Computed values

| Crystal | System | Theory | Remark | Result |
|---|---|---|---|---|
| bare W(110) surface | dimethylbis(methylcyclopentadienyl)hafnium adsorbed on a full inhibitor layer of (dimethylamino)trimethylsilane (bound by SiMe3(NMe2) → SiC5H14N* + ½ H2; 2.0 per nm²), less one molecule per cell,, 1.48 nm² cell, gas at 10 Pa | transition-state theory on optB88-vdW//r2SCAN+rVV10 | not checked against measurements; with estimated vibrations | log10 of the equilibrium fractional coverage by the intact molecule at 250 °C, ignoring reactions -0.3 |
| bare Ru(0001) surface | reaction [C5HF6O2]* + RuO4 → [C5HF6O2]O2RuO2* at a full inhibitor layer of hexafluoroacetylacetone (enol) (bound by Hhfac → C5HO2F6* + ½ H2; 2.5 per nm²), 1.57 nm² cell, gas at 10 Pa | transition-state theory on rev-vdW-DF2//r2SCAN+rVV10 | not checked against measurements; with estimated vibrations | log10 of the surface reaction rate constant relative to the adsorbed state, k in s⁻¹, T = 250 °C 1.5 |
| hydroxylated hexagonal La2O3(0001), with 10.0 OH per nm² | reaction O-H* + HfCp(NMe2)3 → O-Hf(NMe2)3* + CpH (HfCp(NMe2)3 = (cyclopentadienyl)tris(dimethylamido)hafnium), 1.20 nm² cell | rev-vdW-DF2//r2SCAN+rVV10 | r2SCAN+rVV10 missed its lab check on barriers; a lower path may exist; other bonds change too; the slab has a lower form; the surface has many forms, and lower ones may exist | TS energy relative to separated reactants -0.40 eV |
| hydrogen-terminated silicon (110) surface with one H atom on each topmost Si | reaction Si-H* + Hf(NEtMe)4 → Si-NEtMe* + HfH(NEtMe)3 (Hf(NEtMe)4 = tetrakis(ethylmethylamido)hafnium), 1.25 nm² cell, gas at 10 Pa | transition-state theory on optB88-vdW//r2SCAN+rVV10 | r2SCAN+rVV10 missed its lab check on sticking probabilities; crowded by its periodic images; from a constrained structure, not a true saddle; with estimated vibrations | log10 of the surface reaction rate constant relative to the adsorbed state, k in s⁻¹, T = 250 °C -2.3 |
| bare cubic TaN(100), distorted | reaction C2H3O2* + H2 → AcOH + H* at a full inhibitor layer of acetic acid (bound by AcOH → C2H3O2* + ½ H2; 5.2 per nm²), 1.54 nm² cell | optB88-vdW//r2SCAN+rVV10 | r2SCAN+rVV10 missed its lab check on layers' densities and losses; a structure isn't fully relaxed; the ideal slab's distortion is peculiar to this cell; the top comes before the co-reactant splits | activation energy from the adsorbed state 1.21 eV; TS energy relative to separated reactants 1.13 eV |
| bare Mo(110) | reaction InCp → C5H4In* + H* (by C-H scission; InCp = (cyclopentadienyl)indium) at a full inhibitor layer of (dimethylamino)trimethylsilane (bound by SiMe3(NMe2) → SiC5H14N* + ½ H2; 2.0 per nm²), 1.54 nm² cell | r2SCAN+rVV10 | not checked against measurements; a higher saddle may lie on the way; the inhibitors move aside, over an unknown barrier; the top may be a constrained point on the way into the layer | TS energy relative to separated reactants -0.05 eV; inhibitor-induced shift in transition-state energy (inhibited minus uninhibited surface, each at its best site) 2.33 eV |
| bare NiSi(010), in the setting Pnma, whose b is the shortest axis versus methylated amorphous SiO2 (a model of SiOCH), with 2.8 Si-CH3 and 1.4 OH per nm² | initial uptake of bis(ethylcyclopentadienyl)ruthenium with no inhibitor, precursor at 10 Pa | transition-state theory on r2SCAN+rVV10 (no better than guessing on published processes) | this method missed its lab check on sticking probabilities; first steps on ideal surfaces, not a film's selectivity; one patch of a glass that a learned potential made; the slab has a lower form; the slab may have a lower form; this approach missed its lab check on selectivity; uptake on NiSi(010) may be too high; uptake on SiOCH may be too high | log10 of the uptake rate ratio, NiSi(010) versus SiOCH, 250 °C 18.6; log10 of the uptake rate ratio, NiSi(010) versus SiOCH, 350 °C 15.6 |
| OH-terminated amorphous Al2O3 (7.2 OH nm⁻²) | reaction MoCl5 → MoCl4* + Cl* at a full inhibitor layer of 1,2-ethanedithiol (bound by ethanedithiol + OH* → C2H5S2* + H2O; 2.7 per nm²), 1.11 nm² cell | HSE06-D3(BJ)//r2SCAN+rVV10 | not checked against measurements; from a constrained structure, not a true saddle; its electronic state is in doubt; one patch of a glass that a learned potential made; the slab has a lower form | TS energy relative to separated reactants -0.19 eV; activation energy from the adsorbed state 1.30 eV; inhibitor-induced shift in transition-state energy (inhibited minus uninhibited surface, each at its best site) 1.77 eV |
| bare Cu(111) surface | reaction [C5H7O2]* + Ru(chd)(CO)3 → [C5H7O2]Ru(chd)(CO)2* + CO (Ru(chd)(CO)3 = tricarbonyl(1,3-cyclohexadiene)ruthenium) at a full inhibitor layer of acetylacetone (enol) (bound by Hacac → C5H7O2* + ½ H2; 2.7 per nm²), less one molecule per cell,, 1.48 nm² cell | rev-vdW-DF2//r2SCAN+rVV10 | not checked against measurements | energy of the adsorbed products relative to the separated reactants 0.18 eV; energy of the separated products relative to the separated reactants 0.85 eV |
| F-terminated TiN(111) (a full F monolayer on the sites of the next N layer) | reaction F* + MoOCl4 → Cl* + MoOFCl3, 0.93 nm² cell, gas at 10 Pa | transition-state theory on rev-vdW-DF2//r2SCAN+rVV10 | this method missed its lab check on sticking probabilities; a lower path may exist; a structure isn't fully relaxed; an upper limit; includes a rearrangement of the surface; its electronic state is in doubt; other bonds change too; the path was followed in a higher electronic state; the product isn't quite the equation's; the saddle may be that of another motion; with estimated vibrations | log10 of the net rate per site in s⁻¹ at 150 °C, for this reaction in the absence of competing ones -1.1; log10 of the net rate per site in s⁻¹ at 250 °C, for this reaction in the absence of competing ones -1.2; log10 of the net rate per site in s⁻¹ at 350 °C, for this reaction in the absence of competing ones -1.2; log10 of the net rate per site in s⁻¹ at 450 °C, for this reaction in the absence of competing ones -1.1 |
| Cl-terminated α-cristobalite SiO2(101) (4.9 Cl/nm²) | reaction RuO4 → RuO4 (which only trades O with the surface, and is left with no bond to it), 1.63 nm² cell | r2SCAN+rVV10 | a product has no bond to the surface, and might desorb; other bonds change too | length of the new Ru-O bond in the product 1.69 Å; length of the new O-Si bond in the product 1.61 Å |
| amorphous MoO3, OH coverage 4.1 nm⁻² (native MoOx model) | reaction C2H5O* + H2O → EtOH + OH* at a full inhibitor layer of ethanol (bound by EtOH + OH* → C2H5O* + H2O; 3.4 per nm²), 1.46 nm² cell | r2SCAN+rVV10 | this method missed its lab check on layers' densities and losses; one patch of a glass that a learned potential made | activation energy from the adsorbed state 0.76 eV; TS energy relative to separated reactants 0.25 eV; energy of the separated products relative to the separated reactants 0.08 eV |
| Si0.5Ge0.5(100) with Si–Ge dimers each carrying OH on the Si and H on the Ge, the OH alternating sides along the row | bis(ethylcyclopentadienyl)ruthenium adsorbed on a full inhibitor layer of (dimethylamino)trimethylsilane (bound by SiMe3(NMe2) + H* → SiC3H9* + C2H7N; 3.3 per nm²), 1.22 nm² cell | transition-state theory on r2SCAN+rVV10 | not checked against measurements; one random arrangement of the alloy; with estimated vibrations | log10 of the molecular desorption rate constant in s⁻¹ at 150 °C 12.8 |
| amorphous HfO2 with 6.7 F per nm² | Mo(CO)6 adsorbed, 1.19 nm² cell | optB88-vdW//r2SCAN+rVV10 | not checked against measurements; includes a rearrangement of the surface; one patch of a glass that a learned potential made; the slab has a lower form | molecular ΔE_ads (negative for binding) -0.93 eV |
| amorphous WO3 with 4.1 OH per nm² (a model of tungsten's native oxide) | reaction Mo(PhEt)2 → Mo(PhEt)* + PhEt (Mo(PhEt)2 = bis(ethylbenzene)molybdenum), 1.46 nm² cell | HSE06-D3(BJ)//r2SCAN+rVV10 | r2SCAN+rVV10 missed its lab check on barriers; a lower path may exist; from a constrained structure, not a true saddle; its electronic state is in doubt; one patch of a glass that a learned potential made | TS energy relative to separated reactants -0.66 eV |
| bare Ir(111) surface | reaction HfCl4 → HfCl3* + Cl* at a full inhibitor layer of butanethiol (bound by BuSH → C4H9S* + ½ H2; 5.7 per nm²), less one molecule per cell,, 1.59 nm² cell | r2SCAN+rVV10 | not checked against measurements | TS energy relative to separated reactants 0.24 eV; activation energy from the adsorbed state 1.30 eV; inhibitor-induced shift in transition-state energy (inhibited minus uninhibited surface, each at its best site) 2.02 eV; energy of the adsorbed products relative to the separated reactants -0.71 eV |
| amorphous Si3N4 with 4.3 NH2 and 4.3 NH per nm² | reaction N-H* + MoCl5 → N-MoCl4* + HCl at a full inhibitor layer of butyltrihydroxysilane (bound by Si(nBu)(OH)3 + NH2* → SiC4H11O3* + NH3; 3.4 per nm²), 1.16 nm² cell, gas at 10 Pa | transition-state theory on optB88-vdW//r2SCAN+rVV10 | not checked against measurements; a higher saddle may lie on the way; from a constrained structure, not a true saddle; its edge-sharing tetrahedra may be unusually reactive; its electronic state is in doubt; one patch of a glass that a learned potential made; the separated products may be too high; the slab has a lower form; with estimated vibrations | log10 of the net rate per site in s⁻¹ at 250 °C, for this reaction in the absence of competing ones -24.3; log10 of the net rate per site in s⁻¹ at 400 °C, for this reaction in the absence of competing ones -19.4; log10 of the net rate per site in s⁻¹ at 550 °C, for this reaction in the absence of competing ones -16.2 |
| bare Co(0001) surface | reaction Ru(PhEt)(Et-chd) → Ru(Et-chd)* + PhEt* (Ru(PhEt)(Et-chd) = (1-ethyl-1,4-cyclohexadiene)(ethylbenzene)ruthenium), 1.47 nm² cell, gas at 10 Pa | transition-state theory on rev-vdW-DF2//r2SCAN+rVV10 | this method missed its lab check on sticking probabilities; crowded by its periodic images; from a constrained structure, not a true saddle; the adsorbed molecule has a nearly broken bond; with estimated vibrations | log10 of the net rate per site in s⁻¹ at 150 °C, for this reaction in the absence of competing ones 4.2; log10 of the net rate per site in s⁻¹ at 250 °C, for this reaction in the absence of competing ones 4.1; log10 of the net rate per site in s⁻¹ at 350 °C, for this reaction in the absence of competing ones 4.0; log10 of the net rate per site in s⁻¹ at 450 °C, for this reaction in the absence of competing ones 3.5 |
| OH-terminated amorphous Ta2O5 (4.7 OH nm⁻²) | reaction C2H5O* + H2 → EtOH + H* at a full inhibitor layer of ethanol (bound by EtOH + OH* → C2H5O* + H2O; 4.7 per nm²), 1.27 nm² cell, gas at 10 Pa | transition-state theory on HSE06-D3(BJ)//r2SCAN+rVV10 | r2SCAN+rVV10 missed its lab check on layers' densities and losses; one patch of a glass that a learned potential made; the slab has a lower form; with estimated vibrations | Arrhenius activation energy for product desorption into the gas phase at 250 °C 0.62 eV; log10 of the rate coefficient for desorption of the gaseous product in s⁻¹ at 250 °C 11.9 |
| AlN(0001) surface (3/4 ML NH2 + 1/4 ML NH3 atop Al) bearing N-MoO2Br* formed from N-H* and MoO2Br2 with release of HBr | reaction MoO2Br* + H2 → MoHOBr(OH)*, 1.00 nm² cell | HSE06-D3(BJ)//r2SCAN+rVV10 | not checked against measurements; the adsorbed and transition states count from slightly different forms of the surface; the polar slab has an unscreened field; the precursor's own reaction is doubtful; the reference surface relaxed to a lower form | activation energy from the adsorbed state 1.52 eV |
| bare WC(0001), ending in W versus amorphous SiO2 with 4.1 OH per nm² | initial uptake of (cyclopentadienyl)tris(dimethylamido)hafnium with no inhibitor, precursor at 10 Pa | transition-state theory on rev-vdW-DF2//r2SCAN+rVV10 (no better than guessing on published processes) | this method missed its lab check on sticking probabilities; first steps on ideal surfaces, not a film's selectivity; one patch of a glass that a learned potential made; the slab has a lower form; this approach missed its lab check on selectivity; uptake on WC(0001) may be too high | log10 of the uptake rate ratio, WC(0001) versus SiO2, 150 °C 0.0; log10 of the uptake rate ratio, WC(0001) versus SiO2, 250 °C 0.0; log10 of the uptake rate ratio, WC(0001) versus SiO2, 350 °C 0.0 |
| clean NiAl(110) surface | MoCl5 adsorbed on a full inhibitor layer of butanethiol (bound by BuSH → C4H9S* + ½ H2; 6.5 per nm²), less one molecule per cell,, 0.92 nm² cell | transition-state theory on rev-vdW-DF2//r2SCAN+rVV10 | not checked against measurements; each molecule is taken to wait as the bound ion; the adsorbed precursor is ionized, so this holds only at about one per cell; the reference layer relaxed to a lower form; with estimated vibrations | Arrhenius E_des for intact molecular desorption at 400 °C 1.18 eV; log10 of the molecular desorption rate constant in s⁻¹ at 250 °C 5.5; log10 of the molecular desorption rate constant in s⁻¹ at 400 °C 8.0; log10 of the molecular desorption rate constant in s⁻¹ at 550 °C 9.6 |
| amorphous TiO2 surface with an OH density of 4.1 nm⁻² and chemisorbed O-Ru(EtCp)* formed when Ru(EtCp)(NC4H4) reacts at O-H* and releases pyrrole | H2 adsorbed, 1.46 nm² cell, gas at 10 Pa | transition-state theory on r2SCAN+rVV10 | not checked against measurements; one patch of a glass that a learned potential made | log10 of the equilibrium fractional coverage by the intact molecule at 250 °C, ignoring reactions -8.4 |
| disordered RuO2 layer on Ru(0001), with 3.8 OH per nm² (a model of ruthenium's native oxide) | reaction Mo(NtBu)2(NMe2)2 → Mo(NtBu)2(NMe2)* + NMe2* (Mo(NtBu)2(NMe2)2 = bis(tert-butylimido)bis(dimethylamido)molybdenum), 1.57 nm² cell | rev-vdW-DF2//r2SCAN+rVV10 | not checked against measurements; a structure isn't fully relaxed; its electronic state is in doubt; one patch of a glass that a learned potential made | reaction energy to the adsorbed products relative to the separated reactants (annealed surface) -2.19 eV |